First-principles data

PBE run on LiVO2 (space group I41/amd), +1.2% uniaxial strain along [110] finished: net magnetic moment μ = 0.0 μ_B/atom
vdW-DF-C09 run on Fe6AgNi (space group P-6m2) finished: net magnetic moment μ = 1.3 μ_B/atom
LDA run on beta-Fe2PO5 (space group I41/amd) finished: net magnetic moment μ = 0.0 μ_B/atom
PBE run on Al4 Cr6 Ga2 Zr1 (space group Immm) finished: net magnetic moment μ = 0.0 μ_B/atom